Relaxed structures from a DFT study of interstitial Cu at the Zn core of the 30° Shockley partial in ZnSe (F-43m)

They can include metastable forms and reference structures, such as a clean host or a free molecule. Learned potentials proposed many of the starting structures, and made any amorphous part.

The defect in the perfect supercell (CuSe288Zn288, charge +1), relaxed in r2SCAN:
577
Lattice="20.8208 -19.63 0 20.8208 19.63 0 0 0 16.0279" pbc="T T T"
Zn 20.823 -19.621 0.002
Se 20.821 -17.173 0
Zn 23.136 -16.355 0.001
Se 16.194 -13.903 0
Se 23.134 -13.904 0
Zn 18.508 -13.085 0
Zn 25.447 -13.086 0
Se 11.568 -10.633 0
Se 18.508 -10.633 0
Se 25.447 -10.633 0
Zn 13.883 -9.815 0
Zn 20.821 -9.815 0
Zn 27.757 -9.815 0
Se 13.882 -7.362 0
Se 20.82 -7.362 0
Se 27.758 -7.362 0
Zn 9.262 -6.542 0.001
Zn 16.196 -6.545 0
Zn 23.132 -6.545 0
Zn 30.066 -6.541 0.001
Se 9.255 -4.09 0
Se 16.195 -4.091 0
Se 23.133 -4.091 0
Se 30.071 -4.089 0
Se 37.014 -4.07 0
Zn 4.637 -3.265 0.002
Zn 11.571 -3.273 0
Zn 18.508 -3.276 0
Zn 25.445 -3.273 0
Zn 32.378 -3.265 0.003
Se 4.629 -0.816 0.001
Se 11.568 -0.819 0
Se 18.508 -0.82 0
Se 25.447 -0.819 0
Se 32.386 -0.815 0
Se 39.328 -0.811 0.001
Zn 6.944 0.002 0
Zn 13.882 -0.005 0
Zn 20.821 -0.008 0.001
Zn 27.759 0 0
Zn 34.695 0.008 0.001
Se 20.823 2.449 0.004
Se 6.941 2.454 0
Se 13.88 2.451 0.001
Se 27.761 2.454 0
Se 34.7 2.457 0
Zn 9.254 3.27 0.001
Zn 16.192 3.261 0.002
Zn 23.137 3.265 0.001
Zn 30.074 3.272 0
Zn 37.014 3.276 0
Se 9.252 5.724 0
Se 16.191 5.721 0.003
Se 23.137 5.723 0.003
Se 30.075 5.726 0
Zn 11.561 6.539 0.002
Zn 18.5 6.53 0.011
Zn 25.454 6.539 0.001
Zn 32.389 6.545 0
Se 11.562 8.995 0.001
Se 18.515 8.992 0.011
Se 25.452 8.996 0.003
Zn 13.868 9.806 0.01
Zn 20.829 9.811 0.01
Zn 27.769 9.814 0.001
Se 13.863 12.264 0
Se 20.829 12.266 0.011
Se 27.766 12.268 0.003
Zn 23.145 13.099 0.011
Se 23.138 15.545 0.004
Zn 18.513 16.374 0.01
Zn 16.127 13.135 0.106
Zn 19.665 -16.354 2.004
Se 19.664 -13.903 2.003
Se 26.603 -13.905 2.003
Zn 15.038 -13.085 2.003
Zn 21.977 -13.085 2.004
Se 15.038 -10.633 2.003
Se 21.977 -10.633 2.003
Se 28.915 -10.634 2.003
Zn 10.415 -9.815 2.004
Zn 17.352 -9.815 2.003
Zn 24.289 -9.815 2.003
Zn 31.223 -9.816 2.006
Se 10.413 -7.361 2.004
Se 17.351 -7.362 2.003
Se 24.289 -7.362 2.003
Se 31.224 -7.362 2.004
Zn 12.728 -6.544 2.004
Zn 19.664 -6.546 2.003
Zn 26.6 -6.543 2.003
Zn 33.527 -6.538 2.012
Se 5.786 -4.089 2.004
Se 12.725 -4.09 2.003
Se 19.664 -4.091 2.003
Se 26.602 -4.09 2.003
Se 33.542 -4.088 2.003
Zn 8.103 -3.27 2.004
Zn 15.039 -3.275 2.004
Zn 21.977 -3.275 2.004
Zn 28.912 -3.27 2.004
Zn 35.847 -3.256 2.011
Se 1.158 -0.814 2.004
Se 8.098 -0.818 2.003
Se 15.038 -0.82 2.003
Se 21.978 -0.82 2.004
Se 28.916 -0.817 2.003
Se 35.856 -0.81 2.004
Zn 3.474 0.005 2.004
Zn 10.413 -0.002 2.004
Zn 17.351 -0.006 2.004
Zn 24.29 -0.003 2.004
Zn 31.227 0.003 2.004
Zn 38.17 0.009 2.005
Se 3.471 2.455 2.003
Se 10.41 2.453 2.003
Se 17.351 2.451 2.004
Se 24.292 2.452 2.004
Se 31.23 2.455 2.003
Se 38.171 2.457 2.003
Zn 5.785 3.273 2.004
Zn 12.722 3.267 2.004
Zn 19.664 3.263 2.005
Zn 26.605 3.27 2.004
Zn 33.543 3.275 2.003
Se 12.721 5.723 2.004
Se 19.666 5.722 2.005
Se 26.606 5.725 2.004
Se 33.544 5.727 2.003
Zn 8.094 6.542 2.004
Zn 15.031 6.535 2.008
Zn 21.98 6.538 2.005
Zn 28.921 6.543 2.004
Se 15.034 8.993 2.006
Se 21.981 8.995 2.006
Se 28.92 8.997 2.004
Zn 17.341 9.805 2.011
Zn 24.298 9.815 2.006
Se 17.36 12.263 2.012
Se 24.295 12.269 2.005
Zn 19.672 13.1 2.012
Zn 26.613 13.09 2.005
Se 19.667 15.546 2.006
Zn 21.983 16.369 2.008
Zn 20.822 -19.623 4.007
Se 20.821 -17.174 4.007
Zn 23.136 -16.355 4.007
Se 16.194 -13.903 4.007
Se 23.134 -13.904 4.007
Zn 18.507 -13.085 4.007
Zn 25.447 -13.086 4.007
Se 11.568 -10.633 4.007
Se 18.508 -10.633 4.007
Se 25.446 -10.634 4.007
Zn 13.883 -9.815 4.007
Zn 20.821 -9.815 4.007
Zn 27.757 -9.815 4.007
Se 13.882 -7.362 4.007
Se 20.82 -7.362 4.007
Se 27.757 -7.362 4.007
Zn 9.26 -6.543 4.007
Zn 16.196 -6.545 4.007
Zn 23.133 -6.545 4.007
Zn 30.064 -6.541 4.007
Se 9.256 -4.09 4.007
Se 16.195 -4.091 4.007
Se 23.134 -4.091 4.007
Se 30.072 -4.089 4.007
Se 37.014 -4.087 4.007
Zn 4.633 -3.267 4.007
Zn 11.571 -3.273 4.007
Zn 18.508 -3.276 4.007
Zn 25.445 -3.273 4.007
Zn 32.38 -3.266 4.007
Se 4.629 -0.816 4.007
Se 11.568 -0.819 4.007
Se 18.508 -0.82 4.007
Se 25.447 -0.819 4.007
Se 32.386 -0.816 4.007
Se 39.328 -0.813 4.007
Zn 6.944 0.001 4.007
Zn 13.882 -0.004 4.007
Zn 20.821 -0.006 4.007
Zn 27.759 0 4.007
Zn 34.695 0.009 4.007
Se 6.941 2.454 4.007
Se 13.88 2.452 4.007
Se 20.822 2.451 4.007
Se 27.761 2.454 4.007
Se 34.7 2.458 4.007
Zn 9.254 3.27 4.007
Zn 16.192 3.264 4.007
Zn 23.135 3.267 4.007
Zn 30.074 3.272 4.007
Zn 37.014 3.276 4.007
Se 9.252 5.724 4.007
Se 16.194 5.722 4.007
Se 23.135 5.724 4.007
Se 30.075 5.726 4.007
Zn 11.562 6.54 4.007
Zn 18.506 6.535 4.007
Zn 25.451 6.541 4.007
Zn 32.389 6.545 4.007
Se 11.564 8.996 4.007
Se 18.509 8.994 4.007
Se 25.45 8.996 4.007
Zn 13.87 9.815 4.006
Zn 20.823 9.814 4.007
Zn 27.767 9.815 4.007
Se 13.878 12.269 4.007
Se 20.825 12.269 4.007
Se 27.764 12.269 4.007
Zn 16.185 13.094 4.007
Zn 23.142 13.092 4.007
Se 23.137 15.543 4.007
Zn 18.504 16.37 4.006
Zn 19.664 -16.354 6.01
Se 19.664 -13.903 6.01
Se 26.603 -13.905 6.01
Zn 15.038 -13.085 6.01
Zn 21.977 -13.085 6.01
Se 15.038 -10.633 6.01
Se 21.977 -10.633 6.01
Se 28.915 -10.634 6.01
Zn 10.415 -9.815 6.01
Zn 17.352 -9.816 6.01
Zn 24.289 -9.815 6.011
Zn 31.223 -9.816 6.008
Se 10.413 -7.361 6.01
Se 17.351 -7.362 6.01
Se 24.289 -7.362 6.011
Se 31.224 -7.362 6.01
Zn 12.728 -6.544 6.01
Zn 19.664 -6.546 6.01
Zn 26.6 -6.543 6.011
Zn 33.527 -6.538 6.003
Se 5.786 -4.089 6.01
Se 12.725 -4.09 6.01
Se 19.664 -4.091 6.01
Se 26.602 -4.09 6.01
Se 33.542 -4.088 6.01
Zn 8.103 -3.27 6.01
Zn 15.039 -3.275 6.01
Zn 21.977 -3.276 6.01
Zn 28.912 -3.27 6.01
Zn 35.847 -3.256 6.003
Se 1.158 -0.814 6.01
Se 8.098 -0.818 6.01
Se 15.038 -0.82 6.01
Se 21.978 -0.82 6.01
Se 28.916 -0.817 6.01
Se 35.856 -0.81 6.01
Zn 3.474 0.005 6.01
Zn 10.413 -0.002 6.01
Zn 17.351 -0.006 6.01
Zn 24.29 -0.003 6.01
Zn 31.227 0.003 6.01
Zn 38.17 0.009 6.008
Se 3.471 2.455 6.01
Se 10.41 2.453 6.01
Se 17.351 2.451 6.01
Se 24.292 2.452 6.01
Se 31.23 2.455 6.01
Se 38.171 2.457 6.01
Zn 5.785 3.273 6.01
Zn 12.722 3.267 6.01
Zn 19.664 3.263 6.009
Zn 26.605 3.27 6.01
Zn 33.543 3.275 6.011
Se 12.721 5.723 6.01
Se 19.666 5.722 6.008
Se 26.606 5.725 6.009
Se 33.544 5.727 6.01
Zn 8.094 6.542 6.01
Zn 15.031 6.535 6.006
Zn 21.98 6.537 6.008
Zn 28.921 6.543 6.01
Se 15.034 8.993 6.008
Se 21.981 8.995 6.007
Se 28.92 8.997 6.01
Zn 17.341 9.804 6.003
Zn 24.298 9.815 6.009
Se 17.36 12.263 6.001
Se 24.296 12.269 6.008
Zn 19.671 13.101 6.002
Zn 26.613 13.09 6.009
Se 19.667 15.546 6.007
Zn 21.983 16.369 6.006
Zn 16.127 13.135 7.907
Zn 20.823 -19.621 8.011
Se 20.821 -17.173 8.014
Zn 23.136 -16.355 8.013
Se 16.194 -13.903 8.014
Se 23.134 -13.904 8.014
Zn 18.508 -13.085 8.014
Zn 25.447 -13.086 8.014
Se 11.568 -10.633 8.014
Se 18.508 -10.633 8.014
Se 25.447 -10.633 8.014
Zn 13.883 -9.815 8.014
Zn 20.821 -9.815 8.014
Zn 27.757 -9.815 8.013
Se 13.882 -7.362 8.014
Se 20.82 -7.362 8.014
Se 27.758 -7.362 8.014
Zn 9.262 -6.542 8.013
Zn 16.196 -6.545 8.014
Zn 23.132 -6.545 8.014
Zn 30.066 -6.541 8.013
Se 9.256 -4.09 8.014
Se 16.195 -4.091 8.014
Se 23.133 -4.091 8.014
Se 30.071 -4.089 8.014
Se 37.013 -4.07 8.014
Zn 4.637 -3.266 8.012
Zn 11.571 -3.273 8.014
Zn 18.508 -3.276 8.014
Zn 25.445 -3.273 8.014
Zn 32.378 -3.265 8.011
Se 4.629 -0.816 8.013
Se 11.568 -0.819 8.014
Se 18.508 -0.82 8.014
Se 25.447 -0.819 8.014
Se 32.386 -0.815 8.014
Se 39.328 -0.811 8.013
Zn 6.944 0.002 8.013
Zn 13.882 -0.005 8.013
Zn 20.821 -0.008 8.013
Zn 27.759 0 8.014
Zn 34.695 0.007 8.013
Se 20.823 2.449 8.01
Se 6.941 2.454 8.014
Se 13.88 2.451 8.014
Se 27.761 2.454 8.014
Se 34.7 2.457 8.014
Zn 9.254 3.27 8.013
Zn 16.192 3.261 8.012
Zn 23.137 3.265 8.013
Zn 30.074 3.273 8.014
Zn 37.014 3.276 8.013
Se 9.252 5.724 8.014
Se 16.191 5.721 8.011
Se 23.137 5.723 8.011
Se 30.075 5.726 8.014
Zn 11.561 6.539 8.011
Zn 18.5 6.53 8.003
Zn 25.454 6.539 8.012
Zn 32.389 6.545 8.014
Se 11.562 8.995 8.013
Se 18.514 8.991 8.004
Se 25.452 8.996 8.011
Zn 13.869 9.806 8.003
Zn 20.829 9.81 8.003
Zn 27.769 9.814 8.013
Se 13.863 12.264 8.014
Se 20.829 12.265 8.003
Se 27.766 12.268 8.011
Zn 23.145 13.099 8.003
Se 23.138 15.545 8.01
Zn 18.512 16.374 8.003
Zn 19.665 -16.354 10.017
Se 19.664 -13.904 10.017
Se 26.604 -13.905 10.017
Zn 15.038 -13.085 10.017
Zn 21.977 -13.085 10.017
Se 15.038 -10.633 10.017
Se 21.977 -10.633 10.017
Se 28.915 -10.634 10.017
Zn 10.415 -9.815 10.017
Zn 17.352 -9.816 10.017
Zn 24.289 -9.816 10.017
Zn 31.223 -9.816 10.016
Se 10.412 -7.362 10.017
Se 17.351 -7.362 10.017
Se 24.289 -7.362 10.017
Se 31.225 -7.362 10.017
Zn 12.728 -6.544 10.018
Zn 19.664 -6.546 10.018
Zn 26.6 -6.543 10.017
Zn 33.525 -6.532 10.018
Se 5.786 -4.088 10.017
Se 12.725 -4.091 10.017
Se 19.664 -4.091 10.017
Se 26.602 -4.09 10.017
Se 33.538 -4.085 10.017
Zn 8.104 -3.27 10.017
Zn 15.039 -3.276 10.017
Zn 21.977 -3.275 10.018
Zn 28.912 -3.27 10.017
Zn 35.841 -3.257 10.018
Se 1.158 -0.812 10.017
Se 8.098 -0.818 10.017
Se 15.038 -0.82 10.017
Se 21.977 -0.82 10.017
Se 28.916 -0.817 10.017
Se 35.856 -0.812 10.017
Zn 3.475 0.006 10.016
Zn 10.413 -0.002 10.017
Zn 17.351 -0.008 10.017
Zn 24.291 -0.004 10.017
Zn 31.226 0.004 10.017
Zn 38.169 0.009 10.016
Se 3.471 2.456 10.017
Se 10.409 2.452 10.017
Se 17.351 2.451 10.017
Se 24.292 2.452 10.017
Se 31.23 2.455 10.017
Se 38.171 2.457 10.017
Zn 5.785 3.273 10.017
Zn 12.722 3.265 10.016
Zn 19.667 3.251 10.013
Zn 26.606 3.269 10.017
Zn 33.543 3.275 10.017
Se 12.72 5.722 10.017
Se 19.673 5.718 10.003
Se 26.606 5.724 10.016
Se 33.544 5.727 10.017
Zn 8.095 6.542 10.017
Zn 15.028 6.53 10.006
Zn 21.993 6.531 10.017
Zn 28.922 6.542 10.017
Se 15.022 8.992 10.017
Se 21.986 8.992 10.006
Se 28.92 8.997 10.017
Zn 17.322 9.777 9.972
Zn 24.309 9.806 10.017
Se 17.333 12.283 9.987
Se 24.3 12.264 10.004
Zn 19.692 13.128 9.971
Zn 26.624 13.091 10.013
Se 19.665 15.557 10.017
Zn 21.987 16.373 10.006
Zn 20.824 -19.622 12.021
Se 20.821 -17.173 12.021
Zn 23.136 -16.355 12.021
Se 16.194 -13.903 12.021
Se 23.134 -13.904 12.021
Zn 18.507 -13.085 12.021
Zn 25.447 -13.086 12.021
Se 11.568 -10.633 12.021
Se 18.508 -10.633 12.021
Se 25.447 -10.634 12.021
Zn 13.883 -9.815 12.021
Zn 20.821 -9.816 12.021
Zn 27.757 -9.815 12.021
Se 13.882 -7.362 12.021
Se 20.82 -7.362 12.021
Se 27.758 -7.362 12.021
Zn 9.261 -6.543 12.021
Zn 16.196 -6.545 12.021
Zn 23.133 -6.545 12.021
Zn 30.065 -6.541 12.021
Se 9.255 -4.09 12.021
Se 16.195 -4.091 12.021
Se 23.133 -4.091 12.021
Se 30.07 -4.089 12.021
Se 37.013 -4.073 12.021
Zn 4.643 -3.259 12.021
Zn 11.571 -3.274 12.021
Zn 18.508 -3.276 12.021
Zn 25.445 -3.273 12.021
Zn 32.376 -3.263 12.021
Se 4.629 -0.812 12.021
Se 11.567 -0.82 12.021
Se 18.508 -0.82 12.021
Se 25.447 -0.819 12.021
Se 32.385 -0.814 12.021
Se 39.328 -0.81 12.021
Zn 6.946 0.003 12.021
Zn 13.881 -0.008 12.021
Zn 20.821 -0.008 12.021
Zn 27.759 0 12.021
Zn 34.695 0.008 12.021
Se 13.876 2.449 12.021
Se 6.941 2.455 12.021
Se 20.821 2.451 12.021
Se 27.761 2.453 12.021
Se 34.7 2.457 12.021
Zn 9.254 3.27 12.021
Zn 16.188 3.251 12.021
Zn 23.137 3.262 12.021
Zn 30.074 3.272 12.021
Zn 37.014 3.276 12.021
Se 9.252 5.725 12.021
Se 16.177 5.718 12.021
Se 23.139 5.721 12.021
Se 30.075 5.725 12.021
Zn 18.506 6.401 12.02
Zn 11.562 6.539 12.021
Zn 25.457 6.537 12.021
Zn 32.389 6.544 12.021
Se 11.561 8.995 12.021
Se 18.508 8.957 12.021
Se 25.453 8.994 12.021
Zn 13.864 9.81 12.021
Zn 20.876 9.776 12.021
Zn 27.772 9.815 12.021
Cu 18.501 11.442 12.018
Se 13.865 12.265 12.021
Se 20.854 12.282 12.021
Se 27.764 12.269 12.021
Zn 16.137 13.128 12.02
Zn 23.262 13.133 12.021
Se 23.135 15.559 12.021
Zn 18.507 16.378 12.02
Zn 19.664 -16.354 14.025
Se 19.664 -13.904 14.024
Se 26.604 -13.905 14.024
Zn 15.038 -13.085 14.024
Zn 21.977 -13.085 14.024
Se 15.038 -10.633 14.024
Se 21.977 -10.633 14.024
Se 28.915 -10.634 14.024
Zn 10.415 -9.815 14.025
Zn 17.352 -9.816 14.024
Zn 24.289 -9.816 14.024
Zn 31.223 -9.816 14.026
Se 10.412 -7.362 14.024
Se 17.351 -7.362 14.024
Se 24.289 -7.362 14.024
Se 31.225 -7.362 14.025
Zn 12.728 -6.544 14.024
Zn 19.664 -6.546 14.024
Zn 26.6 -6.543 14.025
Zn 33.525 -6.532 14.025
Se 5.786 -4.088 14.025
Se 12.725 -4.091 14.024
Se 19.664 -4.091 14.024
Se 26.602 -4.09 14.024
Se 33.538 -4.085 14.024
Zn 8.104 -3.27 14.025
Zn 15.039 -3.275 14.025
Zn 21.977 -3.275 14.024
Zn 28.912 -3.27 14.025
Zn 35.84 -3.257 14.025
Se 1.158 -0.812 14.025
Se 8.098 -0.818 14.024
Se 15.038 -0.82 14.024
Se 21.977 -0.82 14.024
Se 28.916 -0.817 14.024
Se 35.856 -0.811 14.024
Zn 3.475 0.006 14.026
Zn 10.413 -0.002 14.025
Zn 17.351 -0.008 14.025
Zn 24.291 -0.004 14.025
Zn 31.226 0.004 14.025
Zn 38.169 0.009 14.026
Se 3.471 2.456 14.025
Se 10.41 2.452 14.025
Se 17.351 2.451 14.025
Se 24.292 2.452 14.025
Se 31.23 2.455 14.024
Se 38.171 2.457 14.024
Zn 5.785 3.273 14.025
Zn 12.722 3.265 14.026
Zn 19.667 3.252 14.029
Zn 26.606 3.268 14.025
Zn 33.543 3.275 14.025
Se 12.719 5.722 14.025
Se 19.672 5.718 14.038
Se 26.606 5.724 14.025
Se 33.544 5.727 14.024
Zn 8.095 6.542 14.025
Zn 15.028 6.531 14.036
Zn 21.993 6.531 14.025
Zn 28.922 6.542 14.025
Se 15.023 8.992 14.025
Se 21.986 8.992 14.036
Se 28.92 8.996 14.025
Zn 24.308 9.806 14.025
Se 24.301 12.264 14.038
Zn 26.624 13.091 14.029
Se 19.665 15.557 14.024
Zn 21.987 16.373 14.036
Zn 17.322 9.777 14.071
Se 17.334 12.283 14.053
Zn 19.691 13.128 14.07
